DFT results

Formula, Theory, Result
"Al for Si in plane 3 (site 2, with 4 Si as neighbours) at a contact of amorphous Ti0.50Si0.50 on Si, sample 26", "r²SCAN (VASP, relaxed)", E_seg relative to the bulk -1.24 eV; electron barrier height shift 0.301 eV; dopant-induced volume change 1.60 Å3
O_ads on Os(0001) covered with one monolayer of Pd, the mean of r²SCAN and BEEF-vdW, adsorption energy of oxygen at a coverage of 1/4 ML -0.787 eV; E_ads(O) from 1/4 to 1/2 ML -0.249 eV; energy of adsorption of additional oxygen from 1/2 up to 1 monolayer coverage 1.02 eV; ΔΦ at 1/4 ML 1 eV; O–surface stretching frequency at 1/4 ML 452 cm^-1; ΔE_swap of the top two layers with O adsorbed 0.14 eV atom⁻¹
"Si hopping along Ge(for Si³⁺)-O-Si³⁺ at a Si(110)/SiO2 interface, model D (across 14: Si-O-Si 139°) at -3.0% strain", PET-MAD (a learned potential), E_final − E_initial for the jump 5.10 eV; E_mig 5.11 eV
atomic oxygen on the W monolayer supported on Ru/Ir(111), PET-MAD (a learned potential), adsorption energy of oxygen at a coverage of 1/4 ML -5.15 eV; E_ads(O) from 1/4 to 1/2 ML -5.15 eV; energy of adsorption of additional oxygen from 1/2 up to 1 monolayer coverage -4.73 eV; O–surface stretching frequency at 1/4 ML 546 cm^-1